cobalt (Co) (space group P63/mmc, no. 194), freestanding (0001) thin film (t = 0.99 nm), 5 monolayers
functional: PBEsol
remark: a lower magnetic state may have been missed
maximum atomic magnetic moment: 1.69 μB
minimum atomic magnetic moment m_min (negative when opposite to the largest moment): 1.55 μB
summed site magnetic moments Σm_i per 5-atom cell: 8.13 μB